DFT results

Compound, Space group, System, Functional, Remark, Bulk modulus B0 [GPa]
orthorhombic bismuth antimonate, No. 65, -, PET-MAD-S 1.6 (machine-learned potential), -, 150
orthorhombic Mg2SbP3, No. 36, -, PET-OMat-S+D3(BJ) (machine-learned potential), -, 58
Mn5In2Al, I4/mmm, -, MACE-MPA-0 (machine-learned potential), doubtful: it relaxed to a cell whose proportions differ from the given one's by over 8%, 103
trigonal CaH2S2, No. 164, with the lattice vectors of SrH2S2, rVV10, -, 10